Simulation summary

Formula & Symmetry & Theory & Bulk elastic modulus [GPa] & observed \\
\hline
CaHfIr & P4/nmm & DFT (PBEsol) & 75 & - \\
TiO2(B) & C2/m & PET-OMAD-S (machine-learned potential) & 185 & TiO2 (rutile, P42/mnm): bulk modulus = 209 GPa (from high-pressure experiments) \\
orthorhombic AcLuSe3 & Cmcm & MACE-MPA-0 (machine-learned potential) & 56 & - \\
rocksalt KBr & Fm-3m & r2SCAN meta-GGA & 16 & bulk modulus = 14.8 GPa (NaCl structure, 298 K, adiabatic) \\
orthorhombic CoPdNi4 & Cmmm & PET-OMat-S (machine-learned potential) & 179 & - \\
tetragonal Au3Zn & P4/mmm & PET-OMAD-S (machine-learned potential) & 150 & - \\
cubic KRb2P & Fm-3m & r2SCAN meta-GGA & 16 & - \\
rhombohedral BaSrRhGe & R3m & DFT (PBEsol) & 23 & - \\